First-principles data

Compound & Symmetry & Case & Theory & Remark & Result \\
\hline
cubic ScN & - & -2.4% uniaxial deformation along [110], cell otherwise fixed & DFT (PBE) & - & near-Fermi-level density of states (DOS, window half-width ≈ 0.2 eV) 0.025 states/eV per atom; elastic strain energy 9.199 meV/atom; uniaxial stress (tension positive) -10.59 GPa \\
MoAg & Cmmm & -1% uniaxial strain along [001] & DFT-LDA & - & near-Fermi-level density of states (DOS, window half-width ≈ 0.2 eV) 0.706 states/eV per atom; average v$_{F}$ 5.670 10⁵ m/s \\
Pd$_{2}$SrAs$_{2}$ & I4/mmm, #139 & under biaxial strain of +3% in the (001) plane, other dimensions fixed & revTPSS & doubtful: the k-mesh, or the interpolation on it, may be too coarse & near-Fermi-level density of states (DOS, window half-width ≈ 0.2 eV) 0.412 states/eV per atom \\
Ti2PdZn & P4/mmm & - & DFT (PBEsol) & - & near-Fermi-level density of states (DOS, window half-width ≈ 0.2 eV) 1.043 states/eV per atom; average v$_{F}$ 2.727 10⁵ m/s \\
Au$_{3}$InO$_{2}$ & R$\bar{3}$m, #166 & - & PBE+D3(BJ) & doubtful & near-Fermi-level density of states (DOS, window half-width ≈ 0.2 eV) 0.036 states/eV per atom \\
AuSbPCl & P3m1, #156 & - & PBE+D3(BJ) & doubtful & near-Fermi-level density of states (DOS, window half-width ≈ 0.2 eV) 0.370 states/eV per atom \\
WPN$_{3}$ & Amm2, #38 & under biaxial strain of +2% in the (010) plane, other dimensions fixed & DFT (PBEsol) & doubtful & near-Fermi-level density of states (DOS, window half-width ≈ 0.2 eV) 0.126 states/eV per atom \\
NbMoS3Se & P3m1 & - & GFN1-xTB (tight binding) & - & near-Fermi-level density of states (DOS, window half-width ≈ 0.2 eV) 0.782 states/eV per atom \\
NiPdTe$_{2}$Se$_{2}$ & P2/m, #10 & - & DFT (PBEsol) & - & near-Fermi-level density of states (DOS, window half-width ≈ 0.2 eV) 0.487 states/eV per atom \\
W$_{2}$HfN$_{3}$ & P$\bar{3}$m1, #164 & - & DFT (PBE) & - & near-Fermi-level density of states (DOS, window half-width ≈ 0.2 eV) 0.405 states/eV per atom \\
MnPtNi & P3m1 & on the lattice of MnFeNi & DFT (PBE) & - & near-Fermi-level density of states (DOS, window half-width ≈ 0.2 eV) 1.206 states/eV per atom; average v$_{F}$ 3.503 10⁵ m/s \\
ordered Ti$_{0.8}$Zr$_{0.2}$N & R$\bar{3}$m, #166 & - & DFT (PBE) & - & near-Fermi-level density of states (DOS, window half-width ≈ 0.2 eV) 0.404 states/eV per atom \\
ordered GaTe$_{0.5}$S$_{0.5}$ & R$\bar{3}$m, #166 & under biaxial strain of -1% in the (10$\bar{1}$0) plane & DFT (r2SCAN) & - & near-Fermi-level density of states (DOS, window half-width ≈ 0.2 eV) 0.355 states/eV per atom; average v$_{F}$ 8.986 10⁵ m/s; elastic strain energy 0.665 meV/atom; average of the two in-plane principal stresses (tension taken as positive) -0.140 GPa \\
RuPbPAs & P3m1, #156 & - & revTPSS & - & near-Fermi-level density of states (DOS, window half-width ≈ 0.2 eV) 0.543 states/eV per atom; average v$_{F}$ 5.262 10⁵ m/s \\
Y2AlSi2 & Immm & +1.5% biaxial strain in the (001) plane & SCAN & - & near-Fermi-level density of states (DOS, window half-width ≈ 0.2 eV) 0.456 states/eV per atom \\
PtPb & P63/mmc & on the lattice of PtSn & DFT-LDA & - & near-Fermi-level density of states (DOS, window half-width ≈ 0.2 eV) 0.455 states/eV per atom; average v$_{F}$ 8.318 10⁵ m/s \\